high-temperature hexagonal BaAl₂O₄, point defect S(O) (5-fold site), 1/24 substitution | LDA (remark: doubtful: it includes the strain energy of another functional's geometry) | substitution energy: 4.06 eV
ordered SnS₁.₅Te₀.₅, point defect N(S) (site 2 of 3) in a sheet, 1/18 substitution | r2SCAN+SOC (remark: doubtful: it includes the strain energy of another functional's geometry) | substitution energy: 2.27 eV
triclinic W₃ReSSe₇ (space group P1), vanadium substitutional on W (next to 2 S and 4 Se), 1/6 substitution | rVV10 (remark: doubtful: the cell's symmetry or starting geometry may have kept it from a lower structure) | substitution energy: -0.73 eV
rhombohedral Mo₂CoNiSi₂ (space group R3m), point defect Sn(Si) (4-fold site), 1/8 substitution | PBEsol | substitution energy: 0.83 eV
chalcopyrite AgAlSe₂, point defect Sb(Se), 1/16 substitution | PBEsol | substitution energy: 2.13 eV
hexagonal Ti₅Rh₃ (space group P6₃/mcm), point defect Mo(Ti) (8-fold site), 1/20 substitution | MS-PBEl (remark: doubtful: it includes the strain energy of another functional's geometry) | substitution energy: 0.71 eV
Ba2CaAl2P4 (space group P-1), Lu substituting for Ca, 1 in 4 | PET-OMat-S (machine-learned potential) | substitution energy: -0.48 eV
triclinic Ga₈TeSe₃S₄ (space group P1), point defect Br(Se) (site 2 of 3), 1/6 substitution | PET-OMat-S (machine-learned potential) (remark: doubtful: it includes the strain energy of another functional's geometry) | substitution energy: 0.70 eV
tetragonal La₂ZnN₂ (space group I4/mmm), point defect Al(Zn), 1/5 substitution | PET-OMAD-S (machine-learned potential) | substitution energy: -0.72 eV
Mg2Ir5B2As (space group P4/mbm), Ga substituting for B, 1 in 12 | MS-B86bl (remark: doubtful) | substitution energy: 1.60 eV
trigonal Mg₃Cd₂ZnS₆ (space group P3m1), point defect Ga(Zn), 1/4 substitution | HSE06 (remark: doubtful: it includes the strain energy of another functional's geometry) | substitution energy: 1.52 eV
LaPt2Ag3 (space group P6/mmm), Y substituting for La, 1 in 6 | SCAN+rVV10 | substitution energy: 0.32 eV
rhombohedral InGaZnO₄ (space group R3m), point defect Be(Zn), 1/7 substitution | PBEsol | substitution energy: -1.88 eV
Mn6CN2 (space group P-31m), P substituting for N, 1 in 6 | r2SCAN | substitution energy: 1.29 eV
monoclinic TiSn₂S₂Se₄ (space group Cm), point defect Bi(Se) (site 1 of 4), 1/12 substitution | rVV10 | substitution energy: 0.15 eV
D019 Ti₃In (space group P6₃/mmc), point defect W(Ti), 1/18 substitution | SCAN+rVV10 (remark: doubtful: it includes the strain energy of another functional's geometry) | substitution energy: 0.58 eV